Computed values

Crystal & Space group & Theory & Remark & Result \\
\hline
3R-AgO$_2$Sc & - & r2SCAN & - & hole effective mass in the heaviest direction 1.30 mₑ; vertical energy spacing from the valence band edge to the next band below 1.11 eV; minimum energy separation to the next conduction band for states near the CBM 2.04 eV; smallest energy separation to the next band among states near the valence band maximum 1.01 eV; mean effective mass m* of the heavier charge carrier 0.94 mₑ; mean effective mass ratio max(m$_e$*, m$_h$*)/min(m$_e$*, m$_h$*) 1.50 \\
orthorhombic In$_2$S$_4$Si & I222 & r²SCAN+rVV10 & - & hole effective mass in the heaviest direction 3.00 mₑ; vertical energy spacing from the valence band edge to the next band below 1.02 eV; minimum energy separation to the next conduction band for states near the CBM 0.70 eV; minimum vertical separation between the two highest valence bands near the VBM 1.00 eV \\
Li10AuN3 & Pmmm & r²SCAN+rVV10 & - & hole effective mass in the heaviest direction 3.04 mₑ; vertical energy spacing from the valence band edge to the next band below 0.14 eV; minimum energy separation to the next conduction band for states near the CBM 0.91 eV; smallest energy separation to the next band among states near the valence band maximum 0.00 eV; mean effective mass m* of the heavier charge carrier 1.24 mₑ; contrast in directionality between electrons and holes 42.1 \\
orthorhombic O$_4$SnW & Pnna & r²SCAN+rVV10 & - & hole effective mass in the heaviest direction 3.75 mₑ; vertical energy spacing from the valence band edge to the next band below 0.21 eV; minimum energy separation to the next conduction band for states near the CBM 0.00 eV; smallest energy separation to the next band among states near the valence band maximum 0.00 eV; splitting between the spin-up and spin-down conduction band minima 0.00 eV; depth of the highest opposite-spin valence state below the valence band maximum 0.00 eV \\
cubic AlCr$_3$N$_4$ & Pm$\bar{3}$m & r2SCAN & - & hole effective mass in the heaviest direction 0.96 mₑ; vertical energy spacing from the valence band edge to the next band below 0.44 eV; minimum energy separation to the next conduction band for states near the CBM 0.00 eV; smallest energy separation to the next band among states near the valence band maximum 0.30 eV \\
willemite-II N$_4$Si$_3$ & - & r2SCAN & - & hole effective mass in the heaviest direction 1.46 mₑ; vertical energy spacing from the valence band edge to the next band below 0.73 eV; minimum energy separation to the next conduction band for states near the CBM 0.01 eV; smallest energy separation to the next band among states near the valence band maximum 0.00 eV \\
orthorhombic NaPb$_2$S$_4$Sb & Fmm2 & r2SCAN & - & hole effective mass in the heaviest direction 0.66 mₑ; density of states effective mass of holes m$_{dh}$ 0.41 mₑ; vertical energy spacing from the valence band edge to the next band below 0.11 eV; smallest energy separation to the next band among states near the valence band maximum 0.02 eV; largest effective mass of either carrier type along any direction 2.54 mₑ \\
Sr3SnS4 & R3m & r²SCAN+rVV10 & - & hole effective mass in the heaviest direction 0.24 mₑ; vertical energy spacing from the valence band edge to the next band below 2.63 eV; minimum energy separation to the next conduction band for states near the CBM 0.00 eV; smallest energy separation to the next band among states near the valence band maximum 2.51 eV; splitting between the spin-up and spin-down conduction band minima 0.00 eV; depth of the highest opposite-spin valence state below the valence band maximum 0.00 eV \\
Li2HgO2 & I4/mmm & r²SCAN+rVV10 & - & hole effective mass in the heaviest direction 3.85 mₑ; vertical energy spacing from the valence band edge to the next band below 0.00 eV; minimum energy separation to the next conduction band for states near the CBM 1.82 eV; smallest energy separation to the next band among states near the valence band maximum 0.00 eV; splitting between the spin-up and spin-down conduction band minima 0.00 eV; depth of the highest opposite-spin valence state below the valence band maximum 0.00 eV \\
monoclinic Hg$_2$O$_4$W & P2/c & r²SCAN+rVV10 & - & hole effective mass in the heaviest direction 4.76 mₑ; vertical energy spacing from the valence band edge to the next band below 0.87 eV; minimum energy separation to the next conduction band for states near the CBM 0.33 eV; smallest energy separation to the next band among states near the valence band maximum 0.68 eV; splitting between the spin-up and spin-down conduction band minima 0.00 eV; depth of the highest opposite-spin valence state below the valence band maximum 0.00 eV \\
anti-Ruddlesden-Popper Ca$_4$OSb$_2$ & - & r²SCAN+rVV10 & - & hole effective mass in the heaviest direction 0.65 mₑ; vertical energy spacing from the valence band edge to the next band below 0.00 eV; minimum energy separation to the next conduction band for states near the CBM 0.52 eV; smallest energy separation to the next band among states near the valence band maximum 0.00 eV; splitting between the spin-up and spin-down conduction band minima 0.00 eV; depth of the highest opposite-spin valence state below the valence band maximum 0.00 eV \\
trigonal Ag$_2$BaMgO$_8$V$_2$ & P$\bar{3}$ & r2SCAN & or more & hole effective mass in the heaviest direction 50 mₑ \\
cubic Br$_2$Pb & Fm$\bar{3}$m & r2SCAN & - & hole effective mass in the heaviest direction 1.14 mₑ; vertical energy spacing from the valence band edge to the next band below 0.20 eV; minimum energy separation to the next conduction band for states near the CBM 0.79 eV; smallest energy separation to the next band among states near the valence band maximum 0.03 eV; larger of the average electron and hole effective masses in r2SCAN 1.14 mₑ; max(m$_e$*, m$_h$*)/min(m$_e$*, m$_h$*) from r2SCAN mean effective masses 2.75 \\
rhombohedral In$_2$P$_2$Sr & R$\bar{3}$m & r2SCAN & - & hole effective mass in the heaviest direction 0.60 mₑ; vertical energy spacing from the valence band edge to the next band below 1.18 eV; mean effective mass m* of the heavier charge carrier 0.18 mₑ \\
orthorhombic In$_2$STe$_2$ & Imm2 & r2SCAN & - & hole effective mass in the heaviest direction 1.217 mₑ; vertical energy spacing from the valence band edge to the next band below 0.01 eV; mean effective mass m* of the heavier charge carrier 0.90 mₑ \\
RbSb & P212121 & r²SCAN+rVV10 & - & hole effective mass in the heaviest direction 3.64 mₑ; vertical energy spacing from the valence band edge to the next band below 0.14 eV; minimum energy separation to the next conduction band for states near the CBM 0.34 eV; smallest energy separation to the next band among states near the valence band maximum 0.00 eV; electron Fermi surface complexity factor 1.2 \\
tetragonal AgScSe$_2$ & P$\bar{4}$2$_1$m & r2SCAN & - & hole effective mass in the heaviest direction 0.61 mₑ; vertical energy spacing from the valence band edge to the next band below 0.63 eV; minimum energy separation to the next conduction band for states near the CBM 0.00 eV; smallest energy separation to the next band among states near the valence band maximum 0.54 eV \\
CdZrO3 & R3c & r²SCAN+rVV10 & - & hole effective mass in the heaviest direction 4.53 mₑ; vertical energy spacing from the valence band edge to the next band below 0.00 eV; minimum energy separation to the next conduction band for states near the CBM 1.50 eV; smallest energy separation to the next band among states near the valence band maximum 0.00 eV \\
spinel MgSc2Se4 & Fd-3m & r²SCAN+rVV10 & - & hole effective mass in the heaviest direction 0.83 mₑ; vertical energy spacing from the valence band edge to the next band below 0.00 eV; minimum energy separation to the next conduction band for states near the CBM 0.19 eV; smallest energy separation to the next band among states near the valence band maximum 0.00 eV; mean effective mass m* of the heavier charge carrier 0.83 mₑ \\
Y2ZnGa2O7 & P63mc & r2SCAN & - & hole effective mass in the heaviest direction 9.65 mₑ; vertical energy spacing from the valence band edge to the next band below 0.04 eV; minimum energy separation to the next conduction band for states near the CBM 0.00 eV; smallest energy separation to the next band among states near the valence band maximum 0.00 eV; splitting between the spin-up and spin-down conduction band minima 0.00 eV; depth of the highest opposite-spin valence state below the valence band maximum 0.00 eV \\
orthorhombic InS & - & r²SCAN+rVV10 & - & hole effective mass in the heaviest direction 0.93 mₑ; vertical energy spacing from the valence band edge to the next band below 1.00 eV; minimum energy separation to the next conduction band for states near the CBM 0.63 eV; smallest energy separation to the next band among states near the valence band maximum 0.56 eV; electron DOS effective mass m*$_{DOS}$ (limited) 0.54 mₑ \\
tetragonal AsCaHMn & P4/nmm & r2SCAN & - & hole effective mass in the heaviest direction 1.34 mₑ; vertical energy spacing from the valence band edge to the next band below 0.13 eV; minimum energy separation to the next conduction band for states near the CBM 0.00 eV; smallest energy separation to the next band among states near the valence band maximum 0.03 eV \\
orthorhombic O$_5$TeTh & Immm & r2SCAN & - & hole effective mass in the heaviest direction 16.39 mₑ; vertical energy spacing from the valence band edge to the next band below 1.05 eV; minimum energy separation to the next conduction band for states near the CBM 2.92 eV; smallest energy separation to the next band among states near the valence band maximum 0.42 eV; splitting between the spin-up and spin-down conduction band minima 0.00 eV; depth of the highest opposite-spin valence state below the valence band maximum 0.00 eV \\
tetragonal HfOS & P4/nmm & r²SCAN+rVV10 & - & hole effective mass in the heaviest direction 1.21 mₑ; vertical energy spacing from the valence band edge to the next band below 0.00 eV; minimum energy separation to the next conduction band for states near the CBM 1.15 eV; smallest energy separation to the next band among states near the valence band maximum 0.00 eV; splitting between the spin-up and spin-down conduction band minima 0.00 eV; depth of the highest opposite-spin valence state below the valence band maximum 0.00 eV \\